Calculations on the hafnium tantalum chromium carbide HfTa2CrC3 (space group R3m, rhombohedral) with PET-OMat-S (machine-learned potential) yield a formation energy per atom of -0.56 eV/atom.